Within r²SCAN, the (100) surface plane of Sr2Cu2ZnO2Se2 (I4/mmm) (thickness t = 8.1 Å) is found to have a surface energy per unit area of 0.8 J/m^2.

The (11-20) surface plane of RbScTe2 (P63/mmc) (thickness t = 4.3 Å) was studied in HSE, where its surface energy per unit area equals 0.2 J/m^2.

Within r2SCAN+rVV10, the (100) surface plane of LaRhNiSnAs (P4/nmm) (thickness t = 6.4 Å) (remark: doubtful: the cell's symmetry or starting geometry may have kept it from a lower structure) is found to have a surface energy per unit area of 1.3 J/m^2.

Within r²SCAN, the (100) surface of CuNiO2 (C2/m) (12.1 Å film) (remark: doubtful) is found to have a surface energy per unit area of 0.8 J/m^2.

Within MACE-MPA-0 (machine-learned potential), the (001) surface of KNO2 (P21/c) (6.7 Å film) is found to have a surface energy per unit area of 0.1 J/m^2.

Within DFT-LDA, the (010) surface plane of Ti2VSi3 (Amm2) (thickness t = 3.7 Å) (remark: doubtful: it includes the strain energy of another functional's geometry) is found to have a surface energy per unit area of 2.5 J/m^2.

The (001) surface plane of ordered Sr0.8Ca0.2O (I4/m) (thickness t = 7.6 Å) was studied in WC (remark: doubtful: it includes the strain energy of another functional's geometry), where its surface energy per unit area equals 0.7 J/m^2.

The (100) surface of GdAu2Si2 (I4/mmm) (8.5 Å film) was studied in HSE (remark: doubtful: it includes the strain energy of another functional's geometry), where its surface energy per unit area equals 1.3 J/m^2.